DFT results

Calculations on CdSSeSn (P$\bar{6}$m2) with r²SCAN+rVV10 (remark: doubtful: the gap is so narrow that the bands may be inverted) yield a hole effective mass m$_{h}$* harmonically averaged over directions of 0.281 m_e. Calculations on Lu$_{2}$O$_{4}$S$_{3}$Sc$_{2}$ (Amm2) with optB86b-vdW yield a hole effective mass m$_{h}$* harmonically averaged over directions of 0.773 m_e. With r²SCAN, we obtain for InN$_{6}$Sc$_{2}$Y$_{3}$ (P2/m) a hole effective mass m$_{h}$* harmonically averaged over directions of 0.430 m_e, an ω$_{max}$(Γ) of the simulation cell of 635.9 1/cm and an energy of mixing ΔE$_{mix}$ (reference states: Sc$_{5}$InN$_{6}$ and Y$_{5}$InN$_{6}$, both in space group P2/m) of 60.82 meV per atom. Calculations on ordered K$_{0.5}$Na$_{2.5}$H$_{2}$F (Cm) with r²SCAN (remark: doubtful) yield a hole effective mass m$_{h}$* harmonically averaged over directions of 2.805 m_e. Calculations on BeMnO$_{4}$Zn$_{2}$ (I$\bar{4}$2m) with r²SCAN yield a hole effective mass m$_{h}$* harmonically averaged over directions of 2.854 m_e and a largest local spin magnetic moment μ$_{spin}$ of 4.177 μ_B. With LDA, we obtain for Ge$_{2}$MgO$_{5}$Zn$_{2}$ (R3m) (remark: doubtful: the gap is so narrow that the bands may be inverted) a hole effective mass m$_{h}$* harmonically averaged over directions of 0.726 m_e. Calculations on Cu$_{3}$KP$_{2}$Rb$_{2}$ (R$\bar{3}$m) with PBEsol yield a hole effective mass m$_{h}$* harmonically averaged over directions of 1.099 m_e, a G$_{H}$ of 9.23 GPa, an E$_{VRH}$ of 24.86 GPa, an elastic stiffness coefficient c$_{11}$ of 42.99 GPa and an elastic stiffness coefficient c$_{12}$ of 12.63 GPa. Calculations on InMg$_{2}$O$_{6}$Sb (R3) with r²SCAN (remark: doubtful) yield a hole effective mass m$_{h}$* harmonically averaged over directions of 2.918 m_e. With LAK, we obtain for ordered SrCaCdAsSb$_{0.5}$P$_{0.5}$ (Cm) a hole effective mass m$_{h}$* harmonically averaged over directions of 0.311 m_e. Calculations on BaO$_{6}$SnTe (P$\bar{6}$c2) with r²SCAN yield a hole effective mass m$_{h}$* harmonically averaged over directions of 1.978 m_e. With SG4, we obtain for NaAgHgSiSeTe3 (P1) (remark: doubtful) a hole effective mass m$_{h}$* harmonically averaged over directions of 0.738 m_e. Calculations on BaSr4N2Te2 (C2/m) with r²SCAN+D3(BJ) (remark: doubtful) yield a hole effective mass m$_{h}$* harmonically averaged over directions of 1.790 m_e. Calculations on Cu2GaBSe4 (I-4) with optB88-vdW yield a hole effective mass m$_{h}$* harmonically averaged over directions of 0.393 m_e. With optB88-vdW, we obtain for Al$_{2}$Ba$_{2}$Se$_{5}$ (P$\bar{3}$m1) (remark: doubtful) a hole effective mass m$_{h}$* harmonically averaged over directions of 0.786 m_e. With PBEsol, we obtain for AsNaS$_{2}$ (Cc) (remark: doubtful) a hole effective mass m$_{h}$* harmonically averaged over directions of 0.865 m_e. With PBEsol, we obtain for Cu2InAlS2Se2 (P1) a hole effective mass m$_{h}$* harmonically averaged over directions of 0.386 m_e, a G$_{H}$ of 28.00 GPa, an E$_{VRH}$ of 74.69 GPa, a Hill-averaged Poisson ratio of 0.334 and a polycrystalline longitudinal sound velocity of 4.799 km s⁻¹. With HSE03, we obtain for Ag$_{2}$C$_{3}$CuN$_{3}$S$_{3}$ (Cm) a hole effective mass m$_{h}$* harmonically averaged over directions of 0.762 m_e, a G$_{H}$ of 8.45 GPa, an E$_{VRH}$ of 23.09 GPa, an ω$_{max}$(Γ) of the simulation cell of 2262 1/cm, an energy of mixing ΔE$_{mix}$ (reference states: CuCNS and AgCNS, both in space group R3m) of 3.065 meV per atom and a Hill-averaged Poisson ratio of 0.367. With PBEsol, we obtain for Cs2HSeI (P21/m) (remark: doubtful) a hole effective mass m$_{h}$* harmonically averaged over directions of 1.475 m_e. With AM05, we obtain for Br$_{6}$Mg$_{2}$Sr (P$\bar{6}$2m) a hole effective mass m$_{h}$* harmonically averaged over directions of 0.730 m_e. With rVV10, we obtain for BiS$_{6}$Sb$_{2}$Sc (R3m) a hole effective mass m$_{h}$* harmonically averaged over directions of 0.837 m_e. Calculations on Na3Br2Cl (Cmcm) with TASK yield a hole effective mass m$_{h}$* harmonically averaged over directions of 1.681 m_e. Calculations on GeSi$_{4}$Sn (P3m1) with rMGGAC yield a hole effective mass m$_{h}$* harmonically averaged over directions of 0.220 m_e. With r²SCAN, we obtain for Br$_{2}$HTl (I4/mcm) a hole effective mass m$_{h}$* harmonically averaged over directions of 0.601 m_e. With BEEF-vdW, we obtain for NiCuC4N4 (Cmcm) (remark: doubtful: it relaxed to a cell whose proportions differ from the given one's by over 8%) a hole effective mass m$_{h}$* harmonically averaged over directions of 6.750 m_e and a largest local spin magnetic moment μ$_{spin}$ of 0.626 μ_B.